H/Si(110) (H-capped everywhere but the reacting site), loss peak (mostly the antisymmetric C-H stretch of CH3 bonded to Si) in the infrared difference spectrum (after less before, reacting groups only, field normal to the surface, 20 cm-1 line width) of the step SiH2CH3* → SiH* + CH4(g) (at two bonded surface atoms (Si-SiH2CH3 and Si-H)), 1.3 nm² cell
functional: r2SCAN+rVV10
remark: not checked against measurements; the product may have lower forms
infrared intensity lost (per cell, as that of one line of the same height): 1.4 km/mol

wurtzite AlN [P6$_{3}$mc], Tc replacing Al (Tc$_{Al}$), net spin 1 μB at charge +1 and 0 μB at charge 0
functional: r2SCAN
remark: such barriers missed their lab check, and real ones can be far lower
classical capture barrier from the configuration-coordinate curves (electron capture at charge +1): 1.75 eV
Marcus capture barrier (electron capture at charge +1): 1.29 eV
Marcus capture barrier (hole capture at charge 0): 1.17 eV

reaction SiH$_{2}$Cl$_{2}$* → SiHCl$_{2}$* + H* on Si-terminated IrSi(011) (axes b < a < c) precovered with 8.9 Cl per nm², 1.57 nm² cell
functional: harmonic transition-state theory on RPBE//rev-vdW-DF2
remark: the layer rearranges into a higher form than its reference, and a lower one may exist; an adsorbed state may be short-lived
log10 of the backward rate constant in s⁻¹ (300 °C, per site at unit coverages): 2.0

reaction PtCl2(CO)2* → PtCl2(CO)* + CO* on Si-terminated PtSi(011) (axes b < a < c) precovered with 5.7 Cl per nm², 1.58 nm² cell
functional: optB88-vdW//rev-vdW-DF2
remark: the same calculation in rev-vdW-DF2 missed its lab check on clean surfaces' barriers; the saddle has no imaginary mode on a rigid slab; the surface itself rearranges; the layer rearranges into a higher form than its reference, and a lower one may exist
activation barrier from the adsorbed reactant: 1.14 eV
energy of the transition state relative to the gas-phase reactant: 0.55 eV

hafnon (HfSiO$_{4}$), vacancy–Ti complex (V$_{O}$–Ti$_{Hf}$), charge +1, spin 1/2, about Cs symmetry, nucleus: Si with 4 O at 1.63 to 1.65 Å, 3.56 Å from the atom with the most spin
functional: PBEsol on HSE06 geometries
net spin on the atom (in its Voronoi cell): 0.003 electrons

S_O near the amorphous HfO$_{2}$/MoS$_{2}$ monolayer heterointerface, 5.5 Å into the amorphous HfO2 from interface 2, at a site bonded to 3 Hf
functional: HISS
remark: one site in one model; a metastable level in HSE06; the same calculation in HSE06 missed its lab check
transition level above valence band of monolayer MoS2 (+1/0): 1.24 eV

single Mo adatom on the Al_0.75Mg_0.25 top layer of Al(111)
functional: transition-state theory on RPBE with r2SCAN+rVV10's prefactor
remark: not checked against measurements; the adatom is metastable, as it's lower once it enters or rearranges the surface; functionals disagree on its spin; the added element's arrangement is assumed
rate per path of hopping in the easiest direction (25 °C): 22 s⁻¹
rate per path of hopping in the easiest direction (100 °C): 3800 s⁻¹
rate per path of hopping in the easiest direction (250 °C): 1.3e+06 s⁻¹
rate per path of hopping in the easiest direction (400 °C): 3.5e+07 s⁻¹

glassy Na$_{2}$Si$_{2}$O$_{5}$, one triplet O2 molecule, at one cell's bottleneck, in a ring of 4 Na, 2 Si and 6 O atoms, centred 1.42 Å from the nearest atom of the undisturbed glass, closest contact O to O 2.56 Å
functional: r2SCAN+rVV10
remark: not checked against measurements; a learned potential made the glass; bonds of the glass change; the search can miss sites where the gas takes an electron or reacts
barrier to permeation (highest point of the easiest path through the glass, relative to the free gas): 0.77 eV
barrier to diffusion (highest point of the easiest path through the glass, relative to the lowest site): 1.08 eV
zero-point correction to the barrier to permeation: 0.04 eV

layered hexagonal GaN co-doped with 8.33 cat% Zn and 8.33 cat% Hf, held flat, clamped to the wurtzite phase's (0001) plane at -2% biaxial strain, one quasi-random Ga40Zn4Hf4N48 cell
functional: PBEsol
remark: not checked against measurements
lattice constant a: 3.159 Å
lattice constant c: 5.290 Å

diamond (C), substitutional vanadium atom, net spin 1 μB at charge 0 and 2 μB at charge -1
functional: HISS
remark: such values missed their lab check
vertical emission energy if radiative (electron capture at charge 0): 2.66 eV
vertical photoionization energy (electron release from charge -1): 2.78 eV
vertical emission energy if radiative (hole capture at charge -1): 3.24 eV
vertical photoionization energy (hole release from charge 0): 3.36 eV

the product complex of the gas-phase ligand exchange WH2Cl4 + AlH3 → WH3Cl3 + AlH2Cl, singlet
functional: ωB97X-D3(BJ)
Al-Cl distance (bond that the reaction forms): 2.09 Å
Al-Cl Mayer bond order (bond that the reaction forms): 1.18

single iridium atom on the (110) face of silver
functional: PBEsol
remark: the same calculation in r2SCAN+rVV10 missed its lab check on metal adatoms; the adatom is metastable, as it's lower once it enters or rearranges the surface; functionals disagree on its spin
adsorption energy from the free atom (negative if bound): -5.209 eV